Computed values

Within r²SCAN+rVV10, Zr3TaNi2 in Fmm2 is found to have a density of states within about 0.2 eV of the Fermi level of 0.863 states/eV per atom.
MoSi2-type AlAu<sub>2</sub> (+0.8% uniaxial strain along [110]) was studied in HSE06, where its density of states within about 0.2 eV of the Fermi level equals 0.210 states/eV per atom, its mean Fermi velocity equals 13.03 10⁵ m/s, its energy relative to the unstrained cell equals 0.291 meV/atom and its uniaxial stress, positive in tension equals 0.662 GPa.
Within vdW-DF2, Al<sub>4</sub>Ni in No. 166 (on the lattice of AgAl4) is found to have a density of states within about 0.2 eV of the Fermi level of 0.471 states/eV per atom.
Within WC, Ga<sub>3</sub>Ti<sub>4</sub> in No. 191 is found to have a density of states within about 0.2 eV of the Fermi level of 0.433 states/eV per atom.
VTe2 in R3m was studied in LDA, where its density of states within about 0.2 eV of the Fermi level equals 0.905 states/eV per atom, its mean Fermi velocity equals 2.180 10⁵ m/s, its spin polarisation near the Fermi level equals -12.65 % and its largest spin moment on one atom equals 0.438 μB.
Sr2IrO3 in Immm was studied in PBEsol, where its density of states within about 0.2 eV of the Fermi level equals 0.246 states/eV per atom, its shear modulus (Hill average) equals 68.01 GPa, its Young's modulus (Hill average) equals 172.0 GPa, its Poisson's ratio (Hill average) equals 0.265, its longitudinal speed of sound in a polycrystal equals 5.229 km/s and its transverse speed of sound in a polycrystal equals 2.959 km/s.
Within BEEF-vdW, AgO<sub>2</sub>Sr in No. 123 (-0.8% uniaxial strain along [001]) is found to have a density of states within about 0.2 eV of the Fermi level of 0.174 states/eV per atom, a mean Fermi velocity of 7.526 10⁵ m/s, an energy relative to the unstrained cell of 0.480 meV/atom and a uniaxial stress, positive in tension of -1.004 GPa.
Within rev-vdW-DF2, CrB-type YCo in Cmcm is found to have a density of states within about 0.2 eV of the Fermi level of 0.944 states/eV per atom and a mean Fermi velocity of 1.740 10⁵ m/s.
Co<sub>2</sub>Ge<sub>2</sub>Lu in No. 139 (+1.5% uniaxial strain along [001]) was studied in SCAN, where its density of states within about 0.2 eV of the Fermi level equals 0.383 states/eV per atom.
Within r²SCAN+SOC, Ag<sub>2</sub>CuPt<sub>3</sub> in No. 164 (+2% uniaxial strain along [11-20]) is found to have a density of states within about 0.2 eV of the Fermi level of 0.415 states/eV per atom.
Within r2SCAN, LaPdPt<sub>4</sub> in No. 65 (on the lattice of LaPdNi4) is found to have a density of states within about 0.2 eV of the Fermi level of 0.563 states/eV per atom.
Within rev-vdW-DF2, AlCu<sub>4</sub>Ti in No. 65 is found to have a density of states within about 0.2 eV of the Fermi level of 0.304 states/eV per atom.
C<sub>3</sub>MoNbTa<sub>4</sub> in No. 156 was studied in LDA (remark: doubtful: the k-mesh, or the interpolation on it, may be too coarse), where its density of states within about 0.2 eV of the Fermi level equals 0.323 states/eV per atom.
Ir<sub>2</sub>PdSi<sub>2</sub> in No. 127 was studied in r²SCAN+rVV10, where its density of states within about 0.2 eV of the Fermi level equals 0.316 states/eV per atom.
C<sub>4</sub>NbZr<sub>3</sub> in No. 65 was studied in HSE06, where its density of states within about 0.2 eV of the Fermi level equals 0.169 states/eV per atom.
Within LAK, MoPdTi<sub>2</sub> in No. 123 is found to have a density of states within about 0.2 eV of the Fermi level of 0.669 states/eV per atom and a mean Fermi velocity of 3.545 10⁵ m/s.